DFT results

| crystal | symmetry | case | theory | remark | energy measured from that of the P1 ordering with an unlike-pair fraction of 50% [meV/atom] |
|---|---|---|---|---|---|
| InGa3Al2P2As4 | P1 | - | PBE+rVV10L | doubtful: it includes the strain energy of another functional's geometry | 1.417 |
| Hg2MgZn3Se6 | P1 | P1 chemical order, 43% hetero-pairs | PET-MAD-S 1.6 (machine-learned potential) | - | -1.545 |
| ordered Hf0.75Zr0.25O2 | P-1 | P-1 chemical order, 46% hetero-pairs | r2SCAN meta-GGA | doubtful: it includes the strain energy of another functional's geometry | 0.054 |